Computed values

According to r2SCAN+rVV10, monoclinic AgGaP2S6 (No. 4) has a shear modulus of 17 GPa and a Young's modulus E of 45 GPa. At the r²SCAN level, cubic ScMo2 (No. 227) shows a volumetric mass density of 7.24 g/cm3, a cohesive energy E_c of 5.07 eV/atom and a total DOS at the Fermi energy of 1.011 per eV per atom. At the r²SCAN level, w-BN shows an incompressibility of 392 GPa. Experiment gives it a bulk modulus of 400 GPa (wurtzite, 300 K). At the r²SCAN level, the (20-1) surface of Zr9C6As4 (C2/m) shows a surface energy of 1.65 J m-2. At the r²SCAN level, orthorhombic BaCaSn2 (No. 59) shows a theoretical electronic band gap of 0.00 eV. At the r²SCAN level, the (010) surface plane of orthorhombic LiNiSn (No. 59) (NM calculation) shows a work function of 4.01 eV. At the r²SCAN level, the (110) surface plane of monoclinic ZrTi3O8 (No. 15) (on: cation) shows a ΔE_ads(H2O) at a metal/metalloid cation site of -0.92 eV, a ΔE_ads(NH3) at a metal/metalloid cation site of -1.19 eV and a relative energy of adsorption ΔE_ad(H2O) − ΔE_ad(NH3) at a surface metal or metalloid ion of 0.27 eV. At the r²SCAN level, cubic ThCu4Ag (No. 216) shows a V/N of 15.7 A^3/atom.